Crystal & Space group & System & Theory & Result \\
\hline
Y$_{3}$Ir$_{2}$Si$_{3}$ & Cmcm & - & r2SCAN & ΔE$_{f}$ -1.1 eV per atom \\
Sc$_{5}$ZrCo$_{4}$ & Cm & - & r2SCAN & maximum atomic magnetic moment μ$_{max}$ 1.03 μ_B; saturation magnetization 0.00 T; Fermi-level spin polarization magnitude 0.00 %; energy of the lowest non-ferromagnetic order relative to the ferromagnetic state -26 meV per magnetic atom \\
YNi$_{6}$Zn$_{6}$ & Immm & - & revTPSS & density 8.25 g/cm3; DOS at E$_{F}$ 0.52 per eV per atom \\
NbSbO$_{5}$ & C2/c & - & AFQMC on cohesion (against r²SCAN) & AFQMC correction to the cohesive energy 0.00 eV per atom \\
Tc$_{3}$P & I$\bar{4}$2m & - & r2SCAN & magnetization M 0.0 μB/atom \\
Zr$_{6}$Ni$_{2}$N & C2/m & - & r2SCAN & magnetization M 0.0 μB/atom \\
V$_{8}$MoCr$_{2}$ & C2/m & - & r2SCAN & density 7.01 g/cm3; formation energy ΔE$_{cp}$ relative to the most competing phases 30 meV atom⁻¹; E$_{coh}$ 4.56 eV per atom; DOS at E$_{F}$ 1.08 per eV per atom \\
SrIr$_{2}$Al$_{3}$ & P6/mmm & - & r2SCAN & shear elastic modulus 53 GPa; Young's modulus of elasticity 138 GPa \\
Hf$_{3}$V$_{2}$Ga$_{6}$ & Pmmn & - & r2SCAN & shear elastic modulus 85.1 GPa; Young's modulus of elasticity 208 GPa \\
NaBaTeF & P4/nmm & - & r²SCAN+rVV10 & shear elastic modulus 19 GPa; Young's modulus of elasticity 49 GPa \\
Ba$_{3}$CrN$_{3}$ & P6$_{3}$/m & u: 7.0, double counting: following, bands: pbesol, kelvin: 600 & PBEsol+DMFT at 600 K with U = 7 eV, paramagnetic & PM-state E$_{gap}$ (DMFT) 0.0 eV; mass enhancement m*/m from DFT+DMFT 1.04; γ$_{DMFT}$ per f.u. 4.1 mJ/(mol K²); largest screened local moment along one axis from paramagnetic DMFT 0.03 μ_B; maximum root-mean-square z component of the instantaneous local moment in DMFT 1.662 μ_B \\
Ag2MgSnS4 & P-42m & - & r2SCAN & density 4.24 g/cm3; formation energy ΔE$_{cp}$ relative to the most competing phases 22 meV atom⁻¹; E$_{coh}$ 3.47 eV per atom \\
Cd4Te3Se & Pmn21 & (010) surface & r²SCAN+rVV10 & ionization potential 5.6 eV \\
Cu$_{7}$V$_{6}$O$_{19}$ & P$\bar{1}$ & - & r²SCAN+U+rVV10 & atomic volume 11 Å³/atom \\
matlockite-type barium fluoride bromide & - & - & r²SCAN+rVV10 & magnetization M 0.0 μB/atom \\
TiCr$_{2}$Ni$_{9}$ & P4/mmm & - & PBEsol & density 8.64 g/cm3; formation energy ΔE$_{cp}$ relative to the most competing phases 38 meV atom⁻¹; DOS at E$_{F}$ 0.75 per eV per atom \\